## orthorhombic Cu$_{5}$NiPt$_{2}$ in No. 47
r2SCAN+SOC results
density of states within about 0.4 eV of the Fermi level: 0.818 states/eV per atom

## A15 Nb3Al in Pm-3n, Pd substituting for Al, 1 in 16
HSE06 hybrid DFT results
remark: doubtful: the cell isn't fully relaxed
density of states within about 0.4 eV of the Fermi level: 0.907 states/eV per atom

## PdSe2 in Pa-3, Mg substituting for Pd, 1 in 8
HSE12 results
density of states within about 0.4 eV of the Fermi level: 0.364 states/eV per atom

## tetragonal GaAgPdPt in No. 99
HSEsol results
density of states within about 0.4 eV of the Fermi level: 0.198 states/eV per atom

## MgSc3Ni2 in P4/mmm
SCAN+rVV10 results
density of states within about 0.4 eV of the Fermi level: 0.716 states/eV per atom

## orthorhombic Al$_{6}$Ni$_{5}$Pt in No. 47, O$_{\mathrm{i}}^{0}$ defect, 24-atom cell
AM05 results
density of states within about 0.4 eV of the Fermi level: 0.371 states/eV per atom

## cubic Cu$_{3}$MnN in No. 221
MS1 results
density of states within about 0.4 eV of the Fermi level: 0.560 states/eV per atom
spin polarisation near the Fermi level: -33.60 %
largest spin moment on one atom: 4.144 μB

## orthorhombic ditantalum silicide in No. 62
r2SCAN meta-GGA results
density of states within about 0.4 eV of the Fermi level: 0.338 states/eV per atom

## orthorhombic ordered Sr$_{0.5}$Ca$_{0.5}$MgAg$_{2}$ in No. 25
LAK results
density of states within about 0.4 eV of the Fermi level: 0.451 states/eV per atom

## hexagonal Cu$_{2}$Au$_{3}$Zr$_{3}$ in No. 189
DFT (PBEsol) results
density of states within about 0.4 eV of the Fermi level: 0.896 states/eV per atom

## cubic RhMoZrHf in No. 216, V$_{\mathrm{Zr}}^{0}$ defect, 32-atom cell
SCAN+rVV10 results
density of states within about 0.4 eV of the Fermi level: 0.875 states/eV per atom

## monoclinic VTi$_{4}$Ge$_{3}$ in No. 15
r2SCAN+rVV10 results
density of states within about 0.4 eV of the Fermi level: 0.764 states/eV per atom

## monoclinic Sn$_{3}$TiSAsSe$_{6}$ in No. 8, close pair
DFT-LDA results
density of states within about 0.4 eV of the Fermi level: 0.298 states/eV per atom

## orthorhombic IrNb$_{2}$HfO$_{8}$ in No. 65, O$_{\mathrm{i}}^{0}$ defect, 24-atom cell
r2SCAN meta-GGA results
density of states within about 0.4 eV of the Fermi level: 0.037 states/eV per atom

## hexagonal Ag$_{2}$Mg$_{3}$Sr in No. 191, V$_{\mathrm{Ag}}^{0}$ defect, 36-atom cell
DFT (PBEsol) results
density of states within about 0.4 eV of the Fermi level: 0.531 states/eV per atom

## ScCuGe in P31m, Al substituting for Ge (next to 3 Cu and 6 Sc), 1 in 9
r2SCAN meta-GGA results
density of states within about 0.4 eV of the Fermi level: 0.275 states/eV per atom